DFT results

| Formula | Case | Method | Remark | Quadrupole coupling C_Q of ¹⁷O [MHz] |
|---|---|---|---|---|
| amorphous form of InGaZnO4 | O atom (bonded to 1 In, 1 Ga and 1 Zn; 3.19 Å from the defect) at an O vacancy holding one H (charge -1; as H on metal; the missing O was bonded to 1 In, 1 Ga and 2 Zn; nearest metals Ga at 2.0 Å, In at 2.1 Å, Zn at 2.3 Å, Zn at 2.4 Å and In at 3.6 Å) | LAK on r2SCAN geometries | such values missed their lab check; a learned potential made the glass; it may ionize in a larger cell; metals trap two of the electrons, and in HSE06 such forms are almost never as stable as charge +1 | 3.51 |